First-principles data

We ran ωB97M-V//ωB97X-D3(BJ) on the gas-phase dissociation SiF4(PMe3)⁻ (in loosely held pieces) → SiF3(PMe3) + F⁻ (remark: not checked against measurements; the ion is at best metastable; a dipole-bound anion wouldn't show in this basis) and found that its energy change on dissociation at 0 K is 2.99 eV.

When the gas-phase fragmentation of CFClI⁺ to Cl⁺ and neutral CFI is calculated with ωB97M-V//ωB97X-D3(BJ) (remark: not checked against measurements), the energy change on dissociation at 0 K is 7.86 eV.

We ran ωB97M-V//ωB97X-D3(BJ) on the gas-phase dissociation Si(OMe)3(StBu)⁺ → Si(OMe)3⁺ + StBu (remark: not checked against measurements) and found that its energy change on dissociation at 0 K is 1.83 eV.

When the gas-phase dissociation InCpMe2⁻ (rearranged) → InMe2⁻ + Cp is calculated with ωB97M-V//ωB97X-D3(BJ) (remark: not checked against measurements), the energy change on dissociation at 0 K is 1.88 eV.

When the gas-phase dissociation W(CF3)Cl5⁻ → W(CF3)Cl4⁻ + Cl is calculated with ωB97M-V//ωB97X-D3(BJ) (remark: not checked against measurements; far from the other functionals), the energy change on dissociation at 0 K is 2.60 eV.

When the gas-phase dissociation AsCl2(NEtMe)⁺ → AsCl2 + NEtMe⁺ (rearranged) is calculated with ωB97M-V//ωB97X-D3(BJ) (remark: not checked against measurements; the ion is at best metastable), the energy change on dissociation at 0 K is -0.60 eV.

We ran ωB97M-V//ωB97X-D3(BJ) on the gas-phase dissociation GaCl2(NHtBu)⁻ → GaCl2⁻ + NHtBu (remark: not checked against measurements) and found that its energy change on dissociation at 0 K is 1.51 eV.

When the gas-phase dissociation BMe(OH)⁺ → B(OH)⁺ + CH3 is calculated with ωB97M-V//ωB97X-D3(BJ) (remark: not checked against measurements), the energy change on dissociation at 0 K is 5.98 eV.

We ran ωB97M-V//ωB97X-D3(BJ) on the gas-phase dissociation ZnMeBr⁺ → ZnBr⁺ + CH3 (remark: not checked against measurements) and found that its energy change on dissociation at 0 K is 1.67 eV.

We ran ωB97M-V//ωB97X-D3(BJ) on gas-phase elimination of atomic hydrogen from Si2H3⁺ yielding SiHSiH⁺ (parent molecule: disilenyl radical) (remark: not checked against measurements) and found that its energy change on dissociation at 0 K is 2.73 eV.

When the gas-phase dissociation TiCpMe⁺ → TiMe + Cp⁺ is calculated with ωB97M-V//ωB97X-D3(BJ) (remark: not checked against measurements; unsure, as CCSD(T) disagrees), the energy change on dissociation at 0 K is 6.43 eV.

When loss of OH⁺ from gaseous SnF3(OH)⁺ to leave neutral SnF3 is calculated with ωB97M-V//ωB97X-D3(BJ) (remark: not checked against measurements), the energy change on dissociation at 0 K is 4.50 eV.

When the gas-phase dissociation SiHI2⁻ → SiI2⁻ + H is calculated with ωB97M-V//ωB97X-D3(BJ) (remark: not checked against measurements), the energy change on dissociation at 0 K is 3.17 eV.

We ran ωB97M-V//ωB97X-D3(BJ) on the gas-phase dissociation MnOCl2⁺ (rearranged) → MnOCl⁺ (rearranged) + Cl (remark: not checked against measurements; a ground state's spin is unsure) and found that its energy change on dissociation at 0 K is 2.35 eV.

We ran ωB97M-V//ωB97X-D3(BJ) on the gas-phase dissociation SnMe(OMe)⁻ → SnMe⁻ + OCH3 (remark: not checked against measurements) and found that its energy change on dissociation at 0 K is 3.14 eV.

When the gas-phase dissociation TiF4(C2H4)⁺ (in loosely held pieces) → TiF4 + C2H4⁺ is calculated with ωB97M-V//ωB97X-D3(BJ) (remark: not checked against measurements), the energy change on dissociation at 0 K is 0.34 eV.